Formula  Symmetry  Case  Functional  Remark  Result
monoclinic Ga3AlSbAs3  Pm, monoclinic  -  SevenNet-0 (machine-learned potential)  -  lowest q = 0 optical phonon frequency ν_opt (minus sign if imaginary) 57.82 cm^-1
orthorhombic MoNbSi4  Amm2, orthorhombic  -  PET-MAD-S 1.6 (machine-learned potential)  doubtful: it relaxed to a cell whose proportions differ from the given one's by over 8%  lowest q = 0 optical phonon frequency ν_opt (minus sign if imaginary) 136.7 cm^-1
monoclinic CsLiH4SO5  Cm, monoclinic  +3% biaxial strain in the (001) plane, other dimensions held  DFT-PBE  -  lowest q = 0 optical phonon frequency ν_opt (minus sign if imaginary) 32.17 cm^-1; relative permittivity ε_r (electronic contribution, averaged over directions) 2.356; orientationally averaged refractive index in the long-wavelength limit 1.535
NaGa4  I4/mmm  -  DFT-r2SCAN  -  lowest q = 0 optical phonon frequency ν_opt (minus sign if imaginary) 59.63 cm^-1